Simulation summary

Crystal, Space group, Case, Method, Remark, Result
Sc2Ni2Sn (100), #127, 10.7 Å film, DFT-PBE, -, density of states within about 0.2 eV of the Fermi level 0.577 states/eV per atom
delta′-Ti2N, I41/amd, "(100) surface, 4.1 Å film", DFT-PBEsol, -, density of states within about 0.2 eV of the Fermi level 0.574 states/eV per atom
NbAsP, -, "(100) film, about 8 Å thick (on the ordered crystal's own axes), with Sb for the outermost As", DFT (LDA), -, density of states within about 0.2 eV of the Fermi level 0.468 states/eV per atom
Li5Al4, #164, -, PBE+D3(BJ), -, density of states within about 0.2 eV of the Fermi level 0.146 states/eV per atom
L11 NiCu (10-10), -, 5.7 Å film, DFT (LDA), -, density of states within about 0.2 eV of the Fermi level 1.321 states/eV per atom
PdZnAl4 (100), #97, 6.2 Å film, DFT-PBE, doubtful, density of states within about 0.2 eV of the Fermi level 0.483 states/eV per atom
Ni2GaAs, Pmc21, -, DFT-PBEsol, -, density of states within about 0.2 eV of the Fermi level 0.345 states/eV per atom; shear modulus (Hill average) 62.72 GPa; Young's modulus (Hill average) 164.7 GPa
HfTiSi2, #26, -, r2SCAN+D3(BJ)-ATM+SOC, -, density of states within about 0.2 eV of the Fermi level 0.251 states/eV per atom